compound  space group  case  method  remark  strain perpendicular to the (10-10) plane [%]
rhombohedral Ga2TeS  R-3m  -0.5% biaxial strain parallel to (10-10)  DFT-r2SCAN  -  0.505
rhombohedral Li2ClI  R-3m  -3.6% biaxial strain parallel to (10-10)  DFT (LDA)  -  2.920
NdAuAl4Ge2  R-3m  -1% biaxial strain in the (10-10) plane  DFT-PBE  -  0.639
rhombohedral Y2ScInN4  R-3m  +3% biaxial strain parallel to (10-10)  DFT-PBE  -  -1.672
PdAu  R-3m  +2.25% biaxial strain in the (10-10) plane  DFT-PBEsol  -  -2.435
Ga5P2As2Sb  R3m  -2.4% biaxial strain in the (10-10) plane  DFT-PBE  -  1.527
BaMgC2O6  R-3m  +1.5% biaxial strain in the (10-10) plane  DFT-PBE  -  -0.849
CdMnAsCl  R3m  +2% biaxial strain in the (10-10) plane  DFT-PBE  not the ground state  -2.365
ZnTiCO  R3m  +1% biaxial strain in the (10-10) plane  DFT-PBE  -  -0.939
rhombohedral Ti2NbTa2C5  R3m  +1% biaxial strain parallel to (10-10)  DFT-PBE  -  -0.534
rhombohedral ZrTi4N5  R-3m  +1.6% biaxial strain parallel to (10-10)  DFT-PBE  -  -1.022
rhombohedral Ta4CrC5  R-3m  -0.5% biaxial strain parallel to (10-10)  DFT-PBEsol  -  0.327
rhombohedral TiWCP  R3m  +2.4% biaxial strain parallel to (10-10)  DFT-PBEsol  -  -1.618
Co3NiSi8  R-3m  +1% biaxial strain in the (10-10) plane  DFT-PBE  -  -0.893
Cd4SeTe3  R3m  +3% biaxial strain in the (10-10) plane  DFT-PBEsol  -  -3.025
rhombohedral Mg3ZnO4  R-3m  -2.25% biaxial strain parallel to (10-10)  DFT-PBEsol  doubtful  1.271
rhombohedral ZrTi2MoN4  R3m  +1.2% biaxial strain parallel to (10-10)  DFT-PBEsol  -  -1.131
CoAuSi4  R-3m  +1.6% biaxial strain in the (10-10) plane  DFT-PBE  -  -1.468
delafossite CuTaN2  R-3m  -1.6% biaxial strain in the (10-10) plane  DFT-r2SCAN  -  0.976
rhombohedral La2Au4GaSb  R-3m  -1.2% biaxial strain parallel to (10-10)  DFT-PBEsol  -  2.280
rhombohedral FeMnSSe  R3m  -2.4% biaxial strain parallel to (10-10)  DFT-PBEsol  -  2.512
hexagonal TaW3C2  P63/mmc  -2.25% biaxial strain parallel to (10-10)  DFT-PBEsol  -  2.597
rhombohedral Cd5Zn2SSe6  R3m  +3% biaxial strain parallel to (10-10)  DFT-PBEsol  -  -3.059
rhombohedral ScVC2  R-3m  +1.2% biaxial strain parallel to (10-10)  DFT-PBE  -  -0.735
rhombohedral Ge9Si  R3m  -1.5% biaxial strain parallel to (10-10)  DFT-PBE  -  0.690
rhombohedral MgSc4CdAl2  R-3m  -3% biaxial strain parallel to (10-10)  DFT (LDA)  -  2.175
rhombohedral Na2Sb4O11  R-3c  -1% biaxial strain parallel to (10-10)  DFT-r2SCAN  -  0.967
SnGe4S2Se3  R3m  +2% biaxial strain in the (10-10) plane  DFT (LDA)  -  -1.413
trigonal Fe3Co2Mn  P-3m1  +2% biaxial strain parallel to (10-10)  DFT-PBEsol  doubtful  -1.429
rhombohedral Cs2LiScCl6  R-3m  +1.2% biaxial strain parallel to (10-10)  DFT-PBEsol  -  -0.747
rhombohedral Mo2Ru3  R-3m  +2% biaxial strain parallel to (10-10)  DFT-PBE  -  -1.836
rhombohedral AgBiSe2  R-3m  -0.8% biaxial strain in the (10-10) plane  DFT-PBE  -  0.801